At the r2SCAN+rVV10 level, CsCdSb (space group P213) shows an average volume per atom of 39.1 Å3/atom. According to DFT-r2SCAN, Ac$_2$CdSe$_4$ (space group Fd$\bar{3}$m, No. 227) has an optical dielectric constant of 5.83. According to r2SCAN+rVV10, SrBrCl (space group Pnma) has a formation energy of -2.71 eV atom⁻¹. According to the learned potential PET-OMATPES, at its own relaxed structure and not DFT's, Y$_3$ThCoC$_3$ (space group Imm2, No. 44) has a MLIP-relaxed volume of 18.59 Å3/atom, a MLFF-predicted E$_{form}$ after MLFF relaxation of -0.379 eV atom⁻¹ and a formation energy with respect to competing phases, with relaxations and energies from the same ML interatomic potential of 31 meV/atom. According to DFT-r2SCAN, SrIr$_2$Si$_2$ (space group I4/mmm, No. 139) has a density of 9.83 g/cm^3, a cohesive energy of the solid of 6.03 eV atom⁻¹ and a density of states at the Fermi level of 0.24 per eV per atom. At the r2SCAN+D4 level, trifluoramine oxide (NOF$_3$) (space group R3m, No. 160) shows a density of 1.97 g/cm^3 and a formation energy ΔE$_{cp}$ relative to the most competing phases of -120 meV/atom. According to DFT-HSE06, Ba2AuBi (space group Fm-3m) has a calculated direct band gap of 1.16 eV. According to r2SCAN+rVV10, ZnIn$_2$Ga$_2$O$_7$ (space group P6$_3$/mmc, No. 194) has an average volume per atom of 11.9 Å3/atom. At the DFT-PBEsol level, YZn$_2$ (space group Imma, No. 74) shows an electrical resistivity of a square nanowire 8 nm wide at 300 K of 36.4 μΩ·cm. At the r2SCAN+D4 level, LuO(OH)·H$_2$O (space group P2$_1$, No. 4) shows a density of 5.00 g/cm^3 and a formation energy ΔE$_{cp}$ relative to the most competing phases of 39 meV/atom. According to DFT-r2SCAN, KAs$_4$O$_6$I (space group P6/mmm, No. 191) has an optical dielectric constant of 4.10. According to DFT-r2SCAN, Fe$_4$Al (space group R$\bar{3}$m, No. 166) has a density of 6.94 g/cm^3, a formation energy ΔE$_{cp}$ relative to the most competing phases of 1 meV/atom, a cohesive energy of the solid of 4.61 eV atom⁻¹ and a density of states at the Fermi level of 0.60 per eV per atom. At the DFT-r2SCAN level, SrPbTi$_2$O$_6$ (space group I4mm, No. 107) shows a net spin moment of 0.00 Bohr magnetons per atom. According to DFT-r2SCAN, ScPtBi (space group F-43m) has an average volume per atom of 22.8 Å3/atom. At the DFT-r2SCAN level, TiNbSbO6 (space group Cc) shows a formation energy of -2.63 eV atom⁻¹. According to r2SCAN+rVV10, MnAs$_2$ (space group I2$_1$2$_1$2$_1$, No. 24) has an average volume per atom of 21.6 Å3/atom.